1. Tl2NiCl5 (P4/mmm): r2SCAN+U+rVV10 mean Bader charge (Tl) 0.79 e, mean Bader charge (Ni) 1.16 e, mean Bader charge (Cl) -0.55 e
2. ZnCu4Mg5 (P4/mmm): DFT (r2SCAN) mean Bader charge (Mg) 1.55 e, mean Bader charge (Cu) -1.59 e, mean Bader charge (Zn) -1.40 e